Task: estimate the r²SCAN result for tantalum interstitial migration in hafnium oxide [Pca21] (path: the lowest for long-range travel along one line, charge +2) (remark: depends on the cell's size; a rival form or path lies close; the supercell may bias an open shell's anisotropy; not checked against measurements).
Answer: biaxial strain sensitivity of the activation energy for migration, (001) plane, tension positive -148 meV/% and strain coefficient of the migration energy under uniaxial tension along [100] -97 meV/%

Task: estimate the r²SCAN result for an In atom (bonded to 5 O at 2.11 to 2.29 Å) in amorphous multicomponent oxide with In, Ga and Zn cations in a mole ratio of 3:1:2 (undefected host, quenched structure no. 3) (remark: such values missed their lab check, which had only other elements; a learned potential made the glass).
Answer: ¹¹⁵In nuclear quadrupole coupling constant (C_Q) 148 MHz and electric field gradient asymmetry parameter 0.22